Relaxed structures from a DFT study of these cases:
- N on Si's site with added H near the interface of SiO2 on Si(001) (model 3)
- N on Si's site near the interface of SiO2 on Si(001) (model 3)

They can include metastable forms and reference structures, such as a clean host or a free molecule. Learned potentials proposed many of the starting structures, and made any amorphous part.

A periodic cell (H7NO69Si132, charge +1, net moment 1 μB), relaxed in HSE06:
209
Lattice="10.8886 0 0 0 10.8886 0 0.5359 0.1607 30.0152" pbc="T T T"
O 2.825 8.191 0.171
O 8.319 2.716 0.27
Si 1.671 7.106 0.621
Si 3.936 9.319 0.634
Si 1.29 1.266 0.715
Si 4.405 4.115 0.66
Si 9.153 9.097 0.747
Si 7.252 1.575 0.788
Si 7.467 7.375 0.776
Si 9.439 3.77 0.858
Si 2.826 5.417 1.857
Si 5.587 8.207 1.932
Si 2.829 0.024 1.977
Si 8.328 5.517 1.975
Si 0.099 8.208 1.971
Si 5.679 2.771 2.069
Si 8.307 10.843 2.087
Si 0.054 2.6 2.176
Si 4.231 6.764 3.25
Si 4.232 1.377 3.319
Si 1.496 4.079 3.305
Si 1.46 9.561 3.346
Si 6.99 4.164 3.396
Si 9.726 6.785 3.365
Si 6.849 9.562 3.388
Si 9.637 1.254 3.51
Si 2.861 8.145 4.616
Si 5.539 0.032 4.74
Si 2.862 2.733 4.666
Si 8.299 2.729 4.736
Si 0.172 5.422 4.711
Si 5.562 5.469 4.702
Si 8.287 8.162 4.656
Si 0.148 10.837 4.803
Si 4.214 4.088 6.04
Si 1.529 6.801 6.031
Si 6.94 6.82 6.041
Si 4.186 9.507 6.029
Si 1.513 1.371 6.054
Si 6.92 1.383 6.076
Si 9.691 4.064 6.061
Si 9.631 9.481 6.079
Si 0.147 2.705 7.418
Si 5.564 2.739 7.408
Si 2.868 5.445 7.404
Si 8.303 5.432 7.37
Si 0.135 8.127 7.388
Si 5.575 8.177 7.39
Si 2.847 10.875 7.388
Si 8.284 10.884 7.406
Si 4.201 1.361 8.725
Si 6.95 4.087 8.743
Si 9.664 6.769 8.73
Si 1.479 9.514 8.73
Si 9.663 1.34 8.761
Si 1.511 4.067 8.752
Si 4.236 6.803 8.756
Si 6.914 9.539 8.765
Si 2.868 2.703 10.105
Si 8.289 2.708 10.099
Si 5.602 5.438 10.103
Si 11.019 5.412 10.082
Si 8.298 8.137 10.057
Si 2.861 8.181 10.083
Si 5.54 10.92 10.097
Si 11.023 10.856 10.103
Si 1.515 1.321 11.444
Si 9.688 4.044 11.445
Si 4.258 4.053 11.446
Si 1.526 6.755 11.393
Si 6.956 6.812 11.45
Si 9.646 9.47 11.418
Si 6.884 1.383 11.457
Si 4.175 9.588 11.457
Si 11.053 8.118 12.744
Si 5.559 8.202 12.74
Si 8.246 10.835 12.713
Si 11.044 2.662 12.776
Si 2.905 5.431 12.753
Si 8.28 5.395 12.796
Si 5.571 2.738 12.897
Si 2.821 10.897 12.898
Si 9.588 1.297 14.016
Si 9.905 6.532 13.989
Si 1.589 4.013 14.061
Si 4.212 6.874 14.077
Si 6.798 9.63 14.096
Si 6.931 4.147 14.247
Si 1.437 9.445 14.171
Si 4.204 1.371 14.281
Si 10.615 10.546 15.343
Si 8.332 2.661 15.431
Si 11.152 5.294 15.5
Si 5.812 5.882 15.455
Si 2.86 8.149 15.52
Si 3.043 2.964 15.616
Si 5.557 10.883 15.666
H 8.615 6.49 16.372
O 0.557 0.448 16.507
Si 7.44 7.407 16.557
Si 10.062 3.596 16.674
Si 8.933 9.447 16.729
Si 4.249 4.684 16.753
Si 1.77 6.531 16.821
Si 7.227 1.178 16.877
O 2.225 2.363 16.925
Si 4.301 9.342 16.945
Si 0.693 1.889 17.227
O 3.003 5.584 17.344
O 8.194 10.803 17.31
H 3.431 10.179 17.824
O 4.983 3.949 17.984
H 9.619 4.099 17.99
O 9.815 8.818 17.951
O 0.931 7.084 18.09
O 6.842 2.1 18.169
N 6.972 7.344 18.264
Si 5.622 8.338 18.67
O 0.359 1.586 18.755
Si 6.278 3.484 18.82
O 7.383 4.678 18.834
Si 10.491 7.628 18.83
O 9.41 6.427 18.982
Si 7.824 6.191 19.267
O 6.001 9.763 19.387
O 4.761 7.481 19.75
O 10.975 8.207 20.246
Si 10.866 1.33 20.286
O 5.766 3.188 20.302
O 9.259 1.208 20.556
O 4.653 0.833 20.715
O 0.624 10.796 20.731
Si 5.607 10.431 20.821
O 7.621 6.38 20.852
O 3.195 2.97 21.003
O 0.553 2.603 21.05
Si 4.677 2.384 21.19
Si 4.518 7.718 21.341
Si 10.858 9.427 21.298
O 6.977 10.938 21.486
O 1.561 4.952 21.588
O 2.999 7.276 21.634
O 9.275 9.68 21.552
Si 8.556 0.237 21.663
O 4.824 9.281 21.659
Si 1.795 3.337 21.75
O 5.508 6.815 22.233
Si 6.983 6.171 22.326
Si 2.315 6.073 22.471
O 5.207 2.554 22.707
O 6.94 4.6 22.709
O 0.705 9.065 22.671
O 8.811 0.855 23.122
O 3.495 5.252 23.206
O 1.75 2.78 23.253
O 7.795 6.985 23.454
Si 6.187 3.475 23.608
O 1.347 6.708 23.587
H 2.167 3.25 23.98
Si 0.674 8.124 23.976
O 7.21 2.508 24.385
O 10.061 7.831 24.422
Si 8.103 1.171 24.531
O 5.323 4.261 24.726
Si 3.949 5.091 24.736
Si 8.632 7.245 24.809
O 7.191 10.782 24.968
O 1.452 8.847 25.17
O 2.75 4.215 25.389
O 4.119 6.539 25.4
O 9.299 1.455 25.573
O 8.775 5.823 25.579
O 7.949 8.356 25.772
O 5.436 8.831 25.787
Si 6.881 9.553 25.982
H 2.944 10.691 26.017
O 0.744 2.696 26.215
Si 2.186 9.511 26.444
Si 4.542 7.663 26.481
Si 10.143 2.24 26.692
Si 2.019 3.567 26.672
O 3.21 8.385 27.048
O 9.349 3.612 27.052
Si 8.969 5.189 27.052
O 3.103 2.62 27.396
O 5.26 4.181 27.467
O 1.082 9.968 27.54
O 6.922 10.199 27.47
O 1.616 4.79 27.631
O 5.378 6.861 27.625
O 5.375 1.472 27.767
O 7.582 5.372 27.849
O 10.163 6.029 27.781
O 10.339 1.186 27.912
Si 4.559 2.835 28.05
Si 6.008 5.462 28.147
Si 6.139 0.252 28.518
Si 0.576 5.53 28.606
Si 11.024 10.758 28.578
O 9.928 9.725 29.19
O 1.379 6.729 29.324
O 5.079 10.217 29.323
H 7.727 7.291 29.36
O 7.196 0.938 29.517
O 4.41 3.117 29.639
H 2.371 2.363 29.75
O 10.938 4.447 29.671
O 5.781 5.353 29.754
O 0.964 0.318 29.89

A periodic cell (H7NO69Si132), relaxed in HSE06:
209
Lattice="10.8886 0 0 0 10.8886 0 0.5359 0.1607 30.0152" pbc="T T T"
O 2.827 8.192 0.172
O 8.325 2.714 0.274
Si 1.677 7.105 0.634
Si 3.938 9.318 0.643
Si 1.293 1.266 0.723
Si 4.407 4.116 0.675
Si 7.256 1.576 0.798
Si 7.471 7.373 0.783
Si 9.158 9.093 0.757
Si 9.445 3.766 0.872
Si 2.831 5.418 1.87
Si 5.591 8.208 1.936
Si 2.834 0.025 1.983
Si 8.335 5.516 1.981
Si 0.104 8.207 1.982
Si 5.684 2.771 2.078
Si 8.313 10.842 2.093
Si 0.061 2.599 2.186
Si 4.236 1.377 3.328
Si 1.501 4.08 3.316
Si 4.239 6.767 3.259
Si 6.997 4.165 3.403
Si 9.729 6.784 3.374
Si 1.467 9.562 3.353
Si 6.852 9.562 3.394
Si 9.643 1.252 3.518
Si 2.869 8.148 4.623
Si 5.545 0.033 4.747
Si 2.869 2.735 4.676
Si 8.308 2.73 4.742
Si 0.177 5.424 4.721
Si 5.572 5.472 4.707
Si 8.287 8.161 4.663
Si 0.156 10.838 4.81
Si 4.224 4.094 6.042
Si 1.535 6.806 6.037
Si 4.192 9.509 6.038
Si 1.518 1.373 6.063
Si 6.929 1.385 6.08
Si 9.697 4.066 6.071
Si 6.944 6.821 6.055
Si 9.634 9.481 6.077
Si 0.155 2.709 7.428
Si 5.576 2.747 7.407
Si 8.312 5.434 7.382
Si 2.88 5.451 7.405
Si 0.135 8.133 7.387
Si 5.576 8.178 7.404
Si 2.854 10.879 7.395
Si 8.296 10.885 7.407
Si 4.217 1.37 8.722
Si 9.679 6.772 8.739
Si 1.473 9.52 8.728
Si 9.667 1.34 8.768
Si 1.528 4.075 8.753
Si 6.959 4.088 8.753
Si 4.231 6.812 8.774
Si 6.928 9.54 8.766
Si 2.887 2.712 10.102
Si 8.302 2.708 10.106
Si 5.61 5.444 10.109
Si 11.045 5.417 10.084
Si 8.31 8.141 10.063
Si 2.83 8.184 10.09
Si 5.556 10.931 10.084
Si 11.033 10.864 10.113
Si 1.532 1.34 11.445
Si 9.705 4.049 11.432
Si 1.504 6.777 11.437
Si 9.663 9.474 11.43
Si 4.158 9.606 11.414
Si 6.902 1.38 11.465
Si 4.267 4.061 11.456
Si 6.969 6.81 11.455
Si 5.539 8.244 12.668
Si 8.251 10.828 12.713
Si 11.077 2.692 12.775
Si 2.921 5.447 12.762
Si 8.355 5.405 12.771
Si 11.002 8.091 12.792
Si 5.585 2.74 12.898
Si 2.852 10.924 12.887
Si 9.628 1.295 13.988
Si 1.576 4.077 14.101
Si 4.278 6.883 14.052
Si 1.478 9.44 14.125
Si 6.851 9.535 14.094
Si 6.995 4.144 14.197
Si 9.65 6.746 14.192
Si 4.22 1.395 14.313
Si 10.749 10.616 15.324
Si 8.389 2.661 15.414
Si 5.995 5.957 15.386
Si 7.881 7.835 15.356
Si 11.113 5.382 15.478
Si 2.904 8.156 15.489
Si 3.096 3.048 15.611
Si 5.601 10.878 15.616
O 0.766 0.59 16.379
Si 10.104 3.64 16.663
Si 4.369 4.78 16.712
Si 9.108 9.493 16.703
Si 7.273 1.163 16.839
Si 1.803 6.549 16.797
Si 4.343 9.355 16.914
O 2.312 2.526 16.992
Si 0.786 1.979 17.204
O 3.092 5.648 17.291
O 8.246 10.783 17.278
H 7.518 7.618 17.689
H 3.463 10.186 17.79
O 5.076 4.026 17.956
H 9.619 4.076 17.989
O 9.893 8.846 17.977
O 6.879 2.097 18.136
O 0.998 7.09 18.11
N 6.985 7.367 18.517
O 0.384 1.537 18.696
Si 5.599 8.356 18.685
Si 6.327 3.476 18.807
Si 10.543 7.625 18.827
O 7.445 4.651 18.926
O 9.441 6.435 18.942
Si 7.887 6.163 19.36
O 5.938 9.805 19.39
O 4.669 7.531 19.739
Si 10.891 1.323 20.233
O 5.77 3.134 20.271
O 10.988 8.186 20.272
O 9.286 1.215 20.534
O 0.638 10.793 20.718
O 4.613 0.811 20.789
Si 5.605 10.432 20.843
O 0.581 2.61 20.981
O 3.211 2.995 21
O 7.801 6.293 20.967
Si 4.68 2.378 21.188
Si 4.53 7.714 21.34
Si 10.867 9.428 21.293
O 9.286 9.696 21.549
O 6.99 10.967 21.462
Si 8.57 0.256 21.64
O 1.57 4.969 21.574
Si 1.796 3.35 21.716
O 3.013 7.303 21.694
O 4.894 9.254 21.713
O 5.536 6.743 22.141
Si 7.013 6.136 22.362
Si 2.313 6.08 22.479
O 5.205 2.561 22.708
O 0.703 9.08 22.682
O 6.965 4.573 22.775
O 8.809 0.881 23.105
O 1.715 2.791 23.221
O 3.487 5.251 23.218
O 7.713 6.989 23.538
Si 6.178 3.451 23.638
O 1.323 6.699 23.586
H 2.126 3.259 23.952
Si 0.654 8.119 23.971
O 7.179 2.468 24.425
O 10.031 7.83 24.393
Si 8.11 1.153 24.526
O 5.301 4.234 24.749
Si 3.938 5.081 24.745
Si 8.622 7.239 24.843
O 7.229 10.741 24.959
O 1.419 8.819 25.189
O 2.729 4.216 25.39
O 4.124 6.529 25.408
O 9.306 1.448 25.567
O 8.802 5.812 25.596
O 7.974 8.341 25.84
O 5.456 8.817 25.79
Si 6.899 9.54 25.999
H 2.926 10.674 25.984
O 0.742 2.686 26.224
Si 2.177 9.499 26.439
Si 4.55 7.656 26.483
Si 10.141 2.228 26.696
Si 2.013 3.563 26.678
O 3.217 8.386 27.039
O 9.349 3.599 27.063
Si 8.975 5.177 27.07
O 3.104 2.62 27.396
O 5.257 4.183 27.477
O 1.093 9.968 27.548
O 6.921 10.213 27.473
O 1.614 4.786 27.637
O 5.381 6.859 27.634
O 5.371 1.476 27.778
O 10.163 6.018 27.805
O 10.335 1.171 27.913
O 7.581 5.364 27.853
Si 4.555 2.838 28.062
Si 6.009 5.46 28.159
Si 6.138 0.257 28.529
Si 0.581 5.523 28.624
Si 11.027 10.751 28.587
O 9.935 9.713 29.194
O 1.388 6.724 29.333
O 5.08 10.216 29.326
H 7.733 7.293 29.365
O 7.197 0.944 29.522
O 4.404 3.124 29.647
H 2.366 2.357 29.748
O 10.951 4.434 29.683
O 5.785 5.351 29.763
O 0.963 0.319 29.896

A periodic cell (H7NO69Si132, charge -1, net moment 1 μB), relaxed in HSE06:
209
Lattice="10.8886 0 0 0 10.8886 0 0.5359 0.1607 30.0152" pbc="T T T"
O 2.823 8.185 0.162
O 8.321 2.71 0.261
Si 1.673 7.098 0.626
Si 3.933 9.311 0.642
Si 1.289 1.257 0.717
Si 4.399 4.114 0.663
Si 7.25 1.571 0.786
Si 7.467 7.368 0.779
Si 9.152 9.089 0.75
Si 9.442 3.76 0.862
Si 2.826 5.413 1.865
Si 5.586 8.201 1.935
Si 2.828 0.018 1.981
Si 8.332 5.51 1.976
Si 0.099 8.2 1.973
Si 5.677 2.766 2.065
Si 8.305 10.839 2.084
Si 0.055 2.592 2.179
Si 4.232 1.372 3.323
Si 1.496 4.072 3.312
Si 4.233 6.759 3.257
Si 1.461 9.553 3.35
Si 6.991 4.156 3.395
Si 9.727 6.779 3.37
Si 6.849 9.558 3.391
Si 9.636 1.246 3.512
Si 2.864 8.141 4.623
Si 5.542 0.029 4.746
Si 2.865 2.729 4.675
Si 8.301 2.724 4.739
Si 0.173 5.418 4.72
Si 5.566 5.462 4.703
Si 8.287 8.158 4.661
Si 0.149 10.832 4.804
Si 4.22 4.085 6.046
Si 1.532 6.798 6.04
Si 6.94 6.814 6.044
Si 4.189 9.502 6.037
Si 1.512 1.365 6.06
Si 6.925 1.379 6.083
Si 9.691 4.06 6.07
Si 9.633 9.477 6.081
Si 0.151 2.702 7.427
Si 5.572 2.739 7.413
Si 2.876 5.444 7.412
Si 8.304 5.432 7.378
Si 0.134 8.128 7.393
Si 5.577 8.168 7.399
Si 2.849 10.872 7.394
Si 8.294 10.881 7.414
Si 4.211 1.357 8.725
Si 9.669 6.766 8.738
Si 1.478 9.513 8.737
Si 9.665 1.341 8.778
Si 1.52 4.065 8.757
Si 6.955 4.087 8.756
Si 4.235 6.805 8.776
Si 6.926 9.528 8.764
Si 2.884 2.704 10.106
Si 8.298 2.716 10.115
Si 5.608 5.438 10.121
Si 11.03 5.41 10.082
Si 8.307 8.135 10.07
Si 2.845 8.178 10.097
Si 5.553 10.912 10.083
Si 11.032 10.859 10.119
Si 1.506 6.763 11.419
Si 9.662 9.471 11.436
Si 4.178 9.586 11.44
Si 1.533 1.333 11.456
Si 6.89 1.376 11.451
Si 4.26 4.05 11.466
Si 9.691 4.062 11.457
Si 6.967 6.806 11.471
Si 5.552 8.222 12.717
Si 8.235 10.83 12.703
Si 11.072 2.69 12.78
Si 2.903 5.436 12.762
Si 8.34 5.418 12.813
Si 11.014 8.078 12.777
Si 5.577 2.719 12.902
Si 2.859 10.912 12.896
Si 9.623 1.284 13.977
Si 1.577 4.058 14.118
Si 4.279 6.827 14.07
Si 1.48 9.425 14.116
Si 6.896 9.526 14.119
Si 6.947 4.141 14.208
Si 9.657 6.789 14.204
Si 4.21 1.388 14.337
Si 10.815 10.668 15.324
Si 8.383 2.671 15.389
Si 5.935 5.896 15.433
Si 8.043 7.983 15.43
Si 11.111 5.395 15.466
Si 2.909 8.135 15.476
Si 5.627 10.876 15.615
Si 3.081 3.03 15.661
O 0.93 0.741 16.2
Si 10.088 3.663 16.649
Si 4.338 4.742 16.693
Si 9.226 9.596 16.707
Si 7.298 1.18 16.835
Si 1.804 6.542 16.799
Si 4.35 9.349 16.888
O 2.308 2.601 17.09
Si 0.788 2.018 17.175
O 3.075 5.63 17.3
O 8.304 10.845 17.299
H 7.359 7.458 17.549
H 3.467 10.181 17.763
O 5.061 4.026 17.969
H 9.602 4.09 17.978
O 9.955 8.915 18.013
O 6.89 2.116 18.13
O 1 7.09 18.115
N 6.955 7.353 18.485
O 11.194 1.411 18.597
Si 5.59 8.358 18.659
Si 6.33 3.493 18.79
Si 10.552 7.65 18.822
O 7.455 4.662 18.928
O 9.438 6.471 18.94
Si 7.88 6.187 19.333
O 5.949 9.796 19.391
O 4.647 7.56 19.734
Si 10.881 1.303 20.16
O 5.795 3.141 20.27
O 11.001 8.176 20.291
O 9.289 1.224 20.53
O 0.64 10.801 20.709
O 4.621 0.816 20.776
O 0.612 2.626 20.818
Si 5.61 10.434 20.83
O 7.781 6.33 20.947
O 3.227 3.007 20.98
Si 4.695 2.385 21.163
Si 4.519 7.733 21.328
Si 10.873 9.434 21.284
O 1.571 4.986 21.497
O 6.992 10.972 21.461
Si 8.572 0.263 21.63
Si 1.784 3.363 21.624
O 9.293 9.706 21.551
O 3.002 7.329 21.696
O 4.896 9.267 21.719
O 5.513 6.746 22.135
Si 6.996 6.149 22.335
Si 2.291 6.085 22.433
O 5.2 2.564 22.695
O 0.704 9.105 22.687
O 6.959 4.583 22.754
O 8.801 0.892 23.099
O 1.621 2.814 23.131
O 3.45 5.248 23.189
O 1.277 6.684 23.534
O 7.688 6.99 23.528
Si 6.169 3.463 23.615
H 2.057 3.252 23.864
Si 0.638 8.11 23.945
O 7.168 2.484 24.416
O 10.011 7.838 24.368
Si 8.091 1.162 24.512
O 5.286 4.252 24.719
Si 3.912 5.082 24.711
Si 8.606 7.244 24.823
O 7.206 10.75 24.946
O 1.409 8.767 25.186
O 2.713 4.203 25.36
O 4.087 6.528 25.386
O 9.283 1.447 25.565
O 8.797 5.822 25.585
O 7.962 8.348 25.823
O 5.443 8.809 25.766
H 2.895 10.656 25.945
Si 6.882 9.542 25.98
O 0.732 2.674 26.2
Si 2.16 9.48 26.42
Si 4.536 7.649 26.459
Si 10.131 2.225 26.683
Si 2.001 3.558 26.651
O 9.349 3.603 27.048
O 3.214 8.387 27.032
Si 8.97 5.181 27.056
O 3.092 2.62 27.377
O 5.255 4.171 27.457
O 1.078 9.96 27.527
O 6.9 10.208 27.457
O 1.595 4.78 27.608
O 5.372 6.846 27.602
O 5.351 1.466 27.769
O 7.573 5.359 27.836
O 10.154 6.02 27.799
O 10.33 1.169 27.9
Si 4.542 2.834 28.048
Si 6 5.451 28.139
Si 6.126 0.253 28.521
Si 0.575 5.517 28.611
Si 11.02 10.746 28.575
O 9.928 9.712 29.184
O 1.391 6.711 29.318
O 5.077 10.21 29.324
H 7.726 7.287 29.361
O 7.193 0.946 29.501
O 4.39 3.127 29.63
H 2.364 2.35 29.744
O 10.946 4.425 29.667
O 5.772 5.348 29.742
O 0.966 0.314 29.875

A periodic cell (H7NO69Si132, charge -2), relaxed in HSE06:
209
Lattice="10.8886 0 0 0 10.8886 0 0.5359 0.1607 30.0152" pbc="T T T"
O 2.821 8.203 0.162
O 8.315 2.726 0.265
Si 1.671 7.116 0.634
Si 3.934 9.329 0.644
Si 1.292 1.286 0.725
Si 4.409 4.127 0.667
Si 7.249 1.585 0.798
Si 7.468 7.391 0.79
Si 9.158 9.112 0.76
Si 9.431 3.781 0.871
Si 2.828 5.427 1.866
Si 5.585 8.222 1.946
Si 2.826 0.036 1.986
Si 8.327 5.53 1.991
Si 0.101 8.217 1.985
Si 5.677 2.781 2.078
Si 8.305 10.857 2.098
Si 0.047 2.611 2.186
Si 4.228 1.391 3.334
Si 1.494 4.09 3.319
Si 4.231 6.777 3.268
Si 6.987 4.175 3.412
Si 9.724 6.798 3.384
Si 1.46 9.573 3.363
Si 6.847 9.579 3.405
Si 9.632 1.267 3.527
Si 2.86 8.158 4.638
Si 2.86 2.747 4.687
Si 0.173 5.436 4.732
Si 5.561 5.481 4.721
Si 8.284 8.179 4.676
Si 5.536 0.049 4.761
Si 8.296 2.743 4.758
Si 0.144 10.85 4.82
Si 1.506 1.385 6.075
Si 6.918 1.399 6.103
Si 4.212 4.103 6.064
Si 9.688 4.081 6.085
Si 1.528 6.816 6.059
Si 6.935 6.839 6.061
Si 4.183 9.522 6.054
Si 9.631 9.494 6.103
Si 0.142 2.719 7.443
Si 5.566 2.761 7.436
Si 2.871 5.462 7.435
Si 8.304 5.459 7.392
Si 0.133 8.143 7.42
Si 5.569 8.19 7.421
Si 2.838 10.889 7.412
Si 8.283 10.895 7.435
Si 4.2 1.374 8.744
Si 9.655 1.357 8.792
Si 1.507 4.084 8.778
Si 6.951 4.123 8.769
Si 4.227 6.827 8.801
Si 9.665 6.784 8.771
Si 1.477 9.528 8.768
Si 6.916 9.545 8.797
Si 2.868 2.717 10.124
Si 8.293 2.749 10.116
Si 11.027 5.421 10.121
Si 5.614 5.477 10.148
Si 8.297 8.148 10.107
Si 2.848 8.196 10.139
Si 5.532 10.932 10.114
Si 11.005 10.861 10.138
Si 6.892 1.41 11.443
Si 1.513 1.33 11.461
Si 4.251 4.081 11.463
Si 9.673 4.074 11.491
Si 1.48 6.801 11.461
Si 6.969 6.826 11.531
Si 9.637 9.488 11.481
Si 4.203 9.579 11.501
Si 8.166 10.84 12.717
Si 11.048 2.674 12.792
Si 2.909 5.468 12.772
Si 10.933 8.042 12.843
Si 5.657 8.315 12.823
Si 5.571 2.747 12.884
Si 8.383 5.47 12.874
Si 2.816 10.894 12.906
Si 9.585 1.26 13.987
Si 1.549 4.078 14.088
Si 4.273 6.91 14.066
Si 6.968 4.139 14.205
Si 1.411 9.422 14.152
Si 4.198 1.388 14.278
Si 7.058 9.513 14.294
Si 9.518 6.895 14.373
Si 10.568 10.478 15.343
Si 8.344 2.627 15.418
Si 11.052 5.388 15.415
Si 5.879 5.874 15.429
Si 2.858 8.134 15.506
Si 3.029 2.979 15.564
Si 5.582 10.876 15.552
O 0.467 0.424 16.525
Si 7.678 7.22 16.507
Si 10.078 3.627 16.614
Si 4.269 4.683 16.695
Si 8.89 9.314 16.664
Si 7.226 1.104 16.836
H 8.515 5.998 16.789
Si 1.744 6.491 16.777
O 2.223 2.316 16.864
Si 4.329 9.361 16.877
Si 0.675 1.892 17.156
O 3.007 5.563 17.301
O 8.158 10.705 17.289
H 3.478 10.161 17.813
O 5.009 3.952 17.95
H 9.638 4.04 17.966
O 9.845 8.843 17.981
O 6.854 2.056 18.147
O 0.955 7.056 18.095
N 6.978 7.293 18.232
Si 5.649 8.307 18.571
O 0.407 1.647 18.733
Si 6.299 3.451 18.765
Si 10.511 7.629 18.803
O 7.412 4.629 18.881
O 9.44 6.431 19.05
Si 7.838 6.177 19.221
O 6.027 9.719 19.364
O 4.749 7.486 19.686
Si 10.87 1.332 20.224
O 11.022 8.186 20.25
O 5.754 3.15 20.258
O 9.263 1.199 20.515
O 4.65 0.79 20.703
O 0.628 10.8 20.69
O 7.63 6.367 20.835
Si 5.621 10.391 20.768
O 3.184 2.923 20.994
Si 4.68 2.348 21.137
O 0.529 2.57 21.081
Si 10.874 9.425 21.249
Si 4.523 7.702 21.263
O 9.291 9.676 21.534
O 6.979 10.921 21.464
Si 8.56 0.226 21.609
O 1.567 4.926 21.562
O 3 7.268 21.594
O 4.842 9.252 21.638
Si 1.788 3.309 21.727
O 5.481 6.778 22.184
Si 6.966 6.159 22.272
Si 2.309 6.071 22.417
O 5.199 2.535 22.671
O 6.933 4.591 22.697
O 0.708 9.105 22.658
O 8.803 0.853 23.082
O 3.474 5.26 23.194
O 1.755 2.79 23.254
O 1.325 6.709 23.526
O 7.736 6.97 23.451
Si 6.17 3.46 23.565
Si 0.654 8.123 23.921
H 2.19 3.282 23.951
O 7.194 2.5 24.363
O 10.034 7.825 24.357
Si 8.107 1.175 24.485
O 5.302 4.235 24.697
Si 3.949 5.097 24.708
Si 8.611 7.242 24.77
O 7.209 10.785 24.962
O 1.411 8.799 25.165
O 2.747 4.248 25.395
O 4.147 6.541 25.379
O 9.306 1.478 25.528
O 8.783 5.832 25.563
O 7.953 8.356 25.757
O 5.442 8.843 25.787
Si 6.893 9.56 25.974
H 2.911 10.662 25.957
O 0.75 2.707 26.213
Si 2.161 9.488 26.412
Si 4.549 7.665 26.464
Si 10.142 2.246 26.664
Si 2.024 3.581 26.669
O 9.348 3.619 27.029
Si 8.976 5.199 27.035
O 3.206 8.379 27.018
O 3.115 2.63 27.38
O 5.278 4.183 27.454
O 1.076 9.965 27.518
O 6.928 10.207 27.463
O 1.619 4.79 27.643
O 5.379 6.864 27.614
O 5.376 1.473 27.764
O 7.588 5.386 27.831
O 10.175 6.032 27.763
O 10.327 1.177 27.873
Si 4.569 2.842 28.046
Si 6.015 5.467 28.142
Si 6.144 0.255 28.522
Si 0.575 5.535 28.615
Si 11.027 10.767 28.565
O 9.94 9.74 29.194
O 1.378 6.736 29.327
O 5.084 10.217 29.319
H 7.729 7.308 29.371
O 7.2 0.951 29.511
O 4.418 3.135 29.627
O 10.919 4.453 29.665
O 5.787 5.358 29.743
O 0.988 0.357 29.844
H 2.38 2.4 29.778
